Simulation summary

With DFT (r2SCAN), we obtain for RbNaMgCl4 (rubidium sodium magnesium chloride) (#14) an incompressibility of 27 GPa. In experiments on BeTe (F-43m), the bulk modulus is 66.8 GPa. Calculations on beryllium telluride (#216) with DFT (PBEsol) yield an incompressibility of 60 GPa.